Computed values

With r2SCAN-D4//PBE0-D3(BJ), we obtain for the gas-phase reaction Sn(SiH3)Cl3 → SnCl3 + SiH3 a bond dissociation enthalpy at 298 K of 244.7 kJ/mol.